DFT results

GGA-PBEsol gives chalcopyrite CuGaSe2 (#122) (at 2 GPa) a Hill shear modulus of 30.68 GPa, an E_VRH of 81.62 GPa, an elastic modulus C11 of 105.5 GPa, an elastic modulus C12 of 67.66 GPa and an elastic modulus C13 of 67.46 GPa.
r²SCAN gives O2 Si1 (#141) a Hill shear modulus of 167.8 GPa, an E_VRH of 412.4 GPa, an elastic modulus C11 of 522.2 GPa, an elastic modulus C12 of 128.3 GPa and an elastic modulus C13 of 154.1 GPa. Experiment gives O2 Si1 (amorphous, fused quartz) a shear modulus of 31 GPa (293 K) and a Young's modulus of 70 GPa.
PET-MAD-S 1.6 (machine-learned potential) gives Ru5Cu (P-62m) a Hill shear modulus of 132.6 GPa, an E_VRH of 341.4 GPa, an elastic modulus C11 of 454.1 GPa, an elastic modulus C12 of 197.3 GPa, an elastic modulus C13 of 144.3 GPa and an elastic modulus C33 of 524.9 GPa.
PET-OMat-S (machine-learned potential) gives Ir2 Si3 (#164) a Hill shear modulus of 47.35 GPa, an E_VRH of 130.8 GPa, an elastic modulus C11 of 276.8 GPa, an elastic modulus C12 of 165.0 GPa, an elastic modulus C13 of 156.5 GPa and an elastic modulus C33 of 193.1 GPa.
MACE-MPA-0 (machine-learned potential) predicts that Mg1 O6 P3 Rb1 (#146) has a Hill shear modulus of 9.98 GPa, an E_VRH of 26.75 GPa, an elastic modulus C11 of 31.97 GPa, an elastic modulus C12 of 19.40 GPa, an elastic modulus C13 of 16.83 GPa and an elastic modulus C33 of 109.5 GPa.
PET-OMAD-S (machine-learned potential) predicts that C1 Si6 Sn3 (#8) has a Hill shear modulus of 40.22 GPa, an E_VRH of 103.2 GPa, a maximum zone-centre phonon frequency ω_max of the modelled cell of 690.4 cm⁻¹, a Voigt-Reuss-Hill Poisson ratio ν_VRH of 0.283, a Vickers hardness predicted by an empirical model of 6.073 GPa and an aggregate compressional wave velocity V_P of 5.660 km s⁻¹.
PET-OMAD-S (machine-learned potential) predicts that Cu3 Hf2 Sc1 (#123) has a Hill shear modulus of 34.88 GPa, an E_VRH of 94.65 GPa, an elastic modulus C11 of 133.1 GPa, an elastic modulus C12 of 96.34 GPa, an elastic modulus C13 of 97.80 GPa and an elastic modulus C33 of 140.5 GPa.
PET-OMAD-S+D3(BJ) (machine-learned potential) predicts that Br1 Ca1 N1 Sr1 (#166) has a Hill shear modulus of 38.75 GPa, an E_VRH of 95.42 GPa, an elastic modulus C11 of 114.9 GPa, an elastic modulus C12 of 32.94 GPa, an elastic modulus C13 of 32.61 GPa and an elastic modulus C33 of 107.0 GPa.
PET-OMat-S (machine-learned potential) predicts that Au1 Ni2 Zn1 (#65) has a Hill shear modulus of 35.74 GPa, an E_VRH of 99.58 GPa, a Voigt-Reuss-Hill Poisson ratio ν_VRH of 0.393, an aggregate compressional wave velocity V_P of 4.134 km s⁻¹, a speed of sound (shear waves, polycrystal) of 1.735 km s⁻¹ and a Debye temperature from elastic constants of 246.7 K.
SevenNet-0 (machine-learned potential) predicts that Pb2LaTaO6 (R-3) has a Hill shear modulus of 29.25 GPa, an E_VRH of 79.14 GPa, an elastic modulus C11 of 134.8 GPa, an elastic modulus C12 of 90.77 GPa, an elastic modulus C13 of 56.57 GPa and an elastic modulus C33 of 134.4 GPa.
SevenNet-l3i5 (machine-learned potential) predicts that ordered RbBa0.5Sr0.5Sb (#115) has a Hill shear modulus of 5.16 GPa, an E_VRH of 13.99 GPa, an elastic modulus C11 of 22.77 GPa, an elastic modulus C12 of 15.45 GPa, an elastic modulus C13 of 10.61 GPa and an elastic modulus C33 of 27.53 GPa.
PET-MAD-S 1.6 (machine-learned potential) gives Ca1 F1 S1 (#12) a Hill shear modulus of 19.54 GPa, an E_VRH of 53.22 GPa and a Voigt-Reuss-Hill Poisson ratio ν_VRH of 0.362.
GGA-PBEsol predicts that Ag1 As1 Li1 Na1 (#216) has a Hill shear modulus of 21.97 GPa, an E_VRH of 57.72 GPa, an elastic modulus C11 of 68.08 GPa, an elastic modulus C12 of 43.37 GPa, an elastic modulus C44 of 32.28 GPa and a Voigt-Reuss-Hill Poisson ratio ν_VRH of 0.314.
PET-MAD-S 1.6 (machine-learned potential) gives Fr1 Li3 S2 (#164) a Hill shear modulus of 3.08 GPa, an E_VRH of 8.07 GPa, an elastic modulus C11 of 13.88 GPa, an elastic modulus C12 of 7.23 GPa, an elastic modulus C13 of 6.11 GPa and an elastic modulus C33 of 6.06 GPa.
Stillinger-Weber (force field) gives ordered Hg0.8Zn0.2S0.2Se0.8 (#160) a Hill shear modulus of 20.94 GPa, an E_VRH of 56.04 GPa, an elastic modulus C11 of 92.14 GPa, an elastic modulus C12 of 45.15 GPa, an elastic modulus C13 of 39.50 GPa and an elastic modulus C33 of 86.71 GPa.
PET-MAD-S 1.6 (machine-learned potential) predicts that Ca2 Pb1 Se1 Sr1 Te3 (#6) has a Hill shear modulus of 24.03 GPa, an E_VRH of 59.78 GPa, a maximum zone-centre phonon frequency ω_max of the modelled cell of 208.9 cm⁻¹, a mixing energy relative to SrCa2PbTe4 and SrCa2PbSe4 in the P2/m structure of 18.39 meV/atom, a Voigt-Reuss-Hill Poisson ratio ν_VRH of 0.244 and an aggregate compressional wave velocity V_P of 3.663 km s⁻¹.
MACE-MPA-0 (machine-learned potential) gives Bi1 Ge2 O10 Sb3 (#1) a Hill shear modulus of 18.89 GPa, an E_VRH of 48.11 GPa, a maximum zone-centre phonon frequency ω_max of the modelled cell of 781.9 cm⁻¹, a Voigt-Reuss-Hill Poisson ratio ν_VRH of 0.273, an aggregate compressional wave velocity V_P of 3.219 km s⁻¹ and a speed of sound (shear waves, polycrystal) of 1.798 km s⁻¹.
GGA-PBEsol gives Br4 In1 Na1 Tl2 (#10) a Hill shear modulus of 7.54 GPa, an E_VRH of 20.16 GPa, a Voigt-Reuss-Hill Poisson ratio ν_VRH of 0.337, an aggregate compressional wave velocity V_P of 2.368 km s⁻¹ and a speed of sound (shear waves, polycrystal) of 1.175 km s⁻¹.
PET-OMAD-S (machine-learned potential) predicts that Au1 Mg1 Se4 Zn2 (#121) (remark: doubtful: the cell is unstable against strain in DFT) has a Hill shear modulus of 14.89 GPa, an E_VRH of 41.21 GPa, an elastic modulus C11 of 66.32 GPa, an elastic modulus C12 of 49.65 GPa, an elastic modulus C13 of 56.99 GPa and an elastic modulus C33 of 84.88 GPa.
SevenNet-l3i5 (machine-learned potential) gives Pt2 Rh1 Ta1 (#123) a Hill shear modulus of 69.36 GPa, an E_VRH of 191.9 GPa, an elastic modulus C11 of 354.9 GPa, an elastic modulus C12 of 241.0 GPa, an elastic modulus C13 of 225.2 GPa and an elastic modulus C33 of 378.9 GPa.
MACE-MPA-0 (machine-learned potential) gives Au1 Ga1 Sr1 Zn2 (#107) a Hill shear modulus of 18.62 GPa, an E_VRH of 49.99 GPa, an elastic modulus C11 of 80.16 GPa, an elastic modulus C12 of 27.73 GPa, an elastic modulus C13 of 48.18 GPa and an elastic modulus C33 of 68.83 GPa.
MACE-MPA-0 (machine-learned potential) gives CdHgSSe (R3m) a Hill shear modulus of 13.49 GPa, an E_VRH of 36.63 GPa, an elastic modulus C11 of 66.62 GPa, an elastic modulus C12 of 34.05 GPa, an elastic modulus C13 of 28.68 GPa and an elastic modulus C33 of 71.06 GPa.
PET-MAD-S 1.6 (machine-learned potential) gives Nb1 Sb1 Ta2 (#131) a Hill shear modulus of 84.93 GPa, an E_VRH of 216.3 GPa, an elastic modulus C11 of 330.6 GPa, an elastic modulus C12 of 67.87 GPa, an elastic modulus C13 of 80.41 GPa and an elastic modulus C33 of 313.9 GPa.
SevenNet-l3i5 (machine-learned potential) gives ordered PbCdS0.5Se1.5 (#160) a Hill shear modulus of 18.20 GPa, an E_VRH of 48.76 GPa, an elastic modulus C11 of 73.01 GPa, an elastic modulus C12 of 45.47 GPa, an elastic modulus C13 of 37.01 GPa and an elastic modulus C33 of 71.74 GPa.
vdW-DF3-opt2 predicts that In1 Mg2 Na1 Se4 (#121) has a Hill shear modulus of 10.96 GPa, an E_VRH of 30.04 GPa, an elastic modulus C11 of 51.23 GPa, an elastic modulus C12 of 33.49 GPa, an elastic modulus C13 of 35.22 GPa and an elastic modulus C33 of 41.24 GPa.
PET-OMat-S (machine-learned potential) gives HfV5 (Cmmm) a Hill shear modulus of 24.77 GPa, an E_VRH of 70.21 GPa, a Voigt-Reuss-Hill Poisson ratio ν_VRH of 0.417, an aggregate compressional wave velocity V_P of 4.665 km s⁻¹, a speed of sound (shear waves, polycrystal) of 1.756 km s⁻¹ and a Debye temperature from elastic constants of 241.0 K.
PET-OMat-S (machine-learned potential) predicts that Hg1 Mg2 S6 Zn3 (#156) has a Hill shear modulus of 23.66 GPa, an E_VRH of 62.61 GPa, an elastic modulus C11 of 90.30 GPa, an elastic modulus C12 of 44.66 GPa, an elastic modulus C13 of 37.79 GPa and an elastic modulus C33 of 110.2 GPa.
PET-OMat-S (machine-learned potential) predicts that Co3 Fe1 Ni2 (#10) has a Hill shear modulus of 83.54 GPa, an E_VRH of 216.3 GPa, a Voigt-Reuss-Hill Poisson ratio ν_VRH of 0.294, an aggregate compressional wave velocity V_P of 5.701 km s⁻¹, a speed of sound (shear waves, polycrystal) of 3.077 km s⁻¹ and a Debye temperature from elastic constants of 460.1 K.
PET-OMat-S+D3(BJ) (machine-learned potential) predicts that Cd2 H6 Sr1 (#162) has a Hill shear modulus of 9.77 GPa, an E_VRH of 26.98 GPa, an elastic modulus C11 of 62.56 GPa, an elastic modulus C12 of 36.63 GPa, an elastic modulus C13 of 27.00 GPa and an elastic modulus C33 of 43.89 GPa.
GGA-PBEsol predicts that B7 P1 Sb6 (#119) has a Hill shear modulus of 89.51 GPa, an E_VRH of 211.9 GPa, an elastic modulus C11 of 239.5 GPa, an elastic modulus C12 of 29.60 GPa, an elastic modulus C13 of 65.97 GPa and an elastic modulus C33 of 203.3 GPa.
PET-MAD-S 1.6 (machine-learned potential) predicts that Hg1 K1 Sb1 Sr1 (#216) has a Hill shear modulus of 14.68 GPa, an E_VRH of 37.01 GPa, an elastic modulus C11 of 45.16 GPa, an elastic modulus C12 of 16.05 GPa, an elastic modulus C44 of 14.77 GPa and a Voigt-Reuss-Hill Poisson ratio ν_VRH of 0.261.
rVV10 gives In4TeSeS2 (Cm) a Hill shear modulus of 11.87 GPa, an E_VRH of 30.85 GPa, a maximum zone-centre phonon frequency ω_max of the modelled cell of 267.2 cm⁻¹ and a Voigt-Reuss-Hill Poisson ratio ν_VRH of 0.300.